## thermal ALD of Ni2Al3 on Al-terminated Ni2Al3(10-11) from NiCp2, then Al(CH3)2Cl, then H2, doses: 10 Pa for 2 s then 100 Pa for 10 s then 100 Pa for 10 s, with 5 s purges
a mean-field microkinetic model on RPBE//rev-vdW-DF2 (worse than guessing on published processes) results
remark: this model missed its lab check; the model has no sink for the precursor's carbon, so any that stays limits growth; no growth of Ni2Al3; that may be false, as this functional puts deposition too far uphill
net growth per cycle (GPC) of Al at 100 °C: -0.0069 atoms/nm²
net growth per cycle (GPC) of Ni at 100 °C: 0.00 atoms/nm²